Computed values

rVV10 run on Ta₂Nb₃Ti₂ (R3̄m) finished: near-Fermi-level density of states (DOS, window half-width ≈ 0.2 eV) = 1.794 states/eV per atom, polycrystalline shear modulus in the Voigt-Reuss-Hill approximation = 32.34 GPa, aggregate Young's modulus Y (VRH) = 90.81 GPa, elastic stiffness constant C11 = 203.3 GPa, elastic stiffness constant C12 = 134.2 GPa, elastic stiffness constant C13 = 135.5 GPa
HISS run on BaAg₂AlSe₄ (I4̄2m) finished: near-Fermi-level density of states (DOS, window half-width ≈ 0.2 eV) = 0.322 states/eV per atom
SCAN run on ordered Al₀.₇₅In₀.₂₅N (Pm3̄m) finished: computed minimum direct band gap = 4.013 eV
r²SCAN run on ordered SrPt₂Ga₁.₅Al₀.₅ (P4̄m2), +2% uniaxial strain along [001] finished: near-Fermi-level density of states (DOS, window half-width ≈ 0.2 eV) = 0.443 states/eV per atom, elastic strain energy = 1.313 meV/atom, σ (uniaxial, tension positive) = 1.402 GPa
SCAN0 run on TlLi2BiCl6 (R-3), at 1 GPa finished: computed bandgap energy = 5.01 eV
GGA-PBEsol run on perovskite KNiF₃ (Pm3̄m), -0.75% biaxial strain in the (001) plane finished: atomic volume = 12.4 Å3/atom
LDA run on SrCaPb2S4 (Imma) (remark: doubtful: it includes the strain energy of another functional's geometry) finished: heat of formation = -1.56 eV per atom
r²SCAN run on LiAgScAlS4 (I-4) finished: computed minimum direct band gap = 2.825 eV
GGA-PBEsol run on Pt2Ag5Au5 (Pmmm), -2% uniaxial strain along [010] (remark: doubtful) finished: elastic strain energy = 1.877 meV/atom
r2SCAN+D3(BJ) run on C₁₈H₈N₄O₂ (P2₁/c), at 2 GPa (remark: without LO-TO splitting) finished: top zone-centre optical mode = 3238 1/cm
PBEsol+DMFT run on Mn₇Fe (Fm3̄m) finished: max. long-lived d moment (PM state) = 0.567 μ_B, largest instantaneous d-shell moment m_inst = 2.090 μ_B, quasiparticle mass enhancement = 1.726
SevenNet-0 (machine-learned potential) run on Fe₃Pd₃Ni₂ (Pmmm) finished: polycrystalline shear modulus in the Voigt-Reuss-Hill approximation = 34.25 GPa, aggregate Young's modulus Y (VRH) = 93.59 GPa, Poisson's ratio (Voigt–Reuss–Hill average) = 0.366, longitudinal wave velocity of the polycrystalline aggregate = 4.101 km/s, transverse sound velocity vt of the polycrystalline aggregate = 1.885 km/s, θD from elastic constants = 268.9 K
r²SCAN run on NbMoCr₃C₂ (Cm) finished: shortest Cr–X distance (X in the first shell) = 2.032 Å, d_max from Cr to its first coordination shell = 2.354 Å
GGA-PBEsol run on WNi₇ (Fm3̄m), +2.4% uniaxial strain along [111], other dimensions held (remark: doubtful) finished: magnetic moment = 0.11 Bohr magnetons per atom
GGA-PBEsol run on Nb2SeS (Cm), -1% biaxial strain in the (001) plane finished: near-Fermi-level density of states (DOS, window half-width ≈ 0.4 eV) = 0.621 states/eV per atom, elastic strain energy = 3.735 meV/atom, direction-averaged in-plane stress σip (positive for tension) = -3.413 GPa
GGA-PBEsol run on CsSnH (P2₁/m) finished: average nearest-neighbor distance at the 3-coordinate Cs site = 2.947 Å
PBEsol+SOC run on FeIr₃ (Pm3̄m), +2.25% biaxial strain in the (111) plane finished: magnetic moment = 0.00 Bohr magnetons per atom
r²SCAN run on Pb₃S₂Te (P6₃mc) (remark: doubtful: the cell is unstable against strain in DFT) finished: elastic stiffness constant C11 = 34.49 GPa, elastic stiffness constant C12 = 39.41 GPa, elastic stiffness constant C13 = 28.28 GPa, elastic stiffness constant C33 = 37.96 GPa, elastic stiffness constant C44 = 4.15 GPa
r²SCAN run on Sc3IrCuNiAl3 (P-62m) finished: atomic volume = 16.8 Å3/atom
HSE06+D3(BJ) run on C₂H₈ClNOPb (P1̄) (remark: without LO-TO splitting) finished: top zone-centre optical mode = 3193 1/cm
r²SCAN run on La₄SnSe₃ (I4/mmm), -2.25% uniaxial strain along [110] finished: mean ε_trans = 0.712 %
revTPSS run on K₂MoOCl₅ (I4mm), -3% uniaxial strain along [100] finished: computed bandgap energy = 0.79 eV
rev-vdW-DF2 run on TiV3SSe7 (Pm), on the lattice of TiMo3SSe7 finished: magnetic moment = 0.24 Bohr magnetons per atom
r²SCAN run on MnCu₃Zn₄ (P4/mmm), -0.75% biaxial strain in the (100) plane (remark: doubtful) finished: atomic volume = 12.9 Å3/atom